PbBr2 [Pnma]
functional: DFT-LDA
calculated band gap: 2.25 eV

Zn2SnGeN4 [Pc], neutral Zn vacancy (site 2 of 2), 32-atom cell, from the pure elements
functional: DFT (PBE)
formation energy: 4.82 eV

ZrSnO4 [No. 141]
functional: SevenNet-0 (machine-learned potential)
formation energy: -2.30 eV per atom

LaSi2NbO8 [No. 119]
functional: MACE-MPA-0 (machine-learned potential)
volume: 12.3 Å³ per atom

Li2GaAlO4(010) [No. 12], film 4.3 angstroms in thickness
functional: DFT (PBE)
remark: doubtful: it includes the strain energy of another functional's geometry
surface energy: 1.78 J/m²

TaMoSe3Te [No. 156], neutral molybdenum antisite on the selenium site (site 1 of 3), 24 atoms per supercell, pure elements as reference
functional: rev-vdW-DF2
formation energy: 3.50 eV

MgZn4S4Se [Cm], neutral Zn vacancy (site 4 of 4), 30-atom cell, from the pure elements
functional: DFT (PBEsol)
formation energy: 4.07 eV

MnP-type chromium(III) phosphide(010) [No. 62], film 4.5 angstroms in thickness
functional: DFT (PBEsol)
remark: doubtful
mean distance to the nearest neighbour: 2.243 Å
distance between the film's outermost nuclei: 3.123 Å
shortest distance between two atoms: 2.211 Å

Ga4Al4N5P3 [No. 6]
functional: revPBE
remark: doubtful: it includes the strain energy of another functional's geometry
formation energy: -0.53 eV per atom

SnSSe [No. 156], neutral sulfur antisite on the selenium site (site 2 of 2), 24 atoms per supercell, pure elements as reference
functional: r2SCAN+D3(BJ)
remark: doubtful: it includes the strain energy of another functional's geometry
formation energy: -0.23 eV

Li4RhH4(001) [No. 87], film 8.1 angstroms in thickness
functional: DFT (r2SCAN)
density of states within about 0.2 eV of the Fermi level: 0.164 states/eV per atom

Co3NiSi8 [No. 139]
functional: revPBE
density of states within about 0.4 eV of the Fermi level: 0.255 states/eV per atom